Computed values

Q: What does DFT-r2SCAN give for CuGe₂Ni₃Si₂Sr₄ (Fmm2) (remark: doubtful: the cell and its end members may not have kept one structure)?
A: The energy of mixing ΔE_mix (reference states: Sr₂Ni₂GeSi and Sr₂Cu₂GeSi, both in space group P4mm) is 8.522 meV per atom.